Calculated properties

* hydroxylated α-Al₂O₃(0001) (5.1 terminal OH/nm², 5.1 bridging OH/nm²), surface Al atom (bonded to 4 O; 1.7 Å below the surface's top heavy atom; one of 7 alike): PBEsol ΔSCF on r2SCAN+rVV10 geometries (remark: its calibration, in a metal, may not carry over) Al 2p3/2 binding energy (referenced to the vacuum level, calibrated to one measured line) 79.21 eV